| crystal | space group | system | method | remark | effective mass of electrons [mₑ] |
|---|---|---|---|---|---|
| LaPbAlTiO6 | P4/nmm | - | DFT (r2SCAN) | doubtful | 0.65 |
| HfZrTi2O8 | Pm | uniaxial [010] strain of +1.5% | WC | - | 1.42 |
| CaCdS2O8 | Amm2 | - | DFT (PBEsol) | - | 0.51 |
| Ca6TiO8 | Fm-3m | - | DFT (PBEsol) | - | 1.30 |
| La2O2Se (lanthanum oxyselenide) | P-3m1 | uniaxial [0001] strain of +1% | DFT (LDA) | doubtful | 0.82 |
| GeZr2TiO8 | I-4 | - | DFT (PBEsol) | - | 2.25 |
| CaCl2-type calcium bromide | - | +1% uniaxial deformation along [010], cell otherwise fixed | DFT (PBE) | - | 0.80 |
| Mo3WTe8 | Imm2 | biaxial ε∥ = +1%, (010) plane | r2SCAN+rVV10 | doubtful | 0.76 |